First-principles data

[r²SCAN+D4] CsCl-type KH (Pm-3m), +2.4% biaxial strain in the (001) plane: total energy per atom referenced to zero strain = 3.585 meV per atom, mean in-plane stress σ∥ (positive = tensile) = 1.210 GPa
[EAM (force field)] Ti3Cu4 (I4/mmm), +0.5% uniaxial strain along [001] (remark: doubtful: it relaxed to a cell whose proportions differ from the given one's by over 8%): total energy per atom referenced to zero strain = 0.047 meV per atom, uniaxial stress σ (positive in tension) = 0.205 GPa
[PBE0-1/3] PbSnSSe (No. 160), (0001) plane strained biaxially by +2.4%, remaining dimensions unchanged (remark: doubtful: a control may not isolate what it is meant to, or may not be quite as described): total energy per atom referenced to zero strain = 8.684 meV per atom, mean in-plane stress σ∥ (positive = tensile) = 2.468 GPa
[HSE06] WC-type zirconium monosulfide, (10-10) in-plane biaxial strain of -1%: total energy per atom referenced to zero strain = 3.228 meV per atom, mean in-plane stress σ∥ (positive = tensile) = -2.985 GPa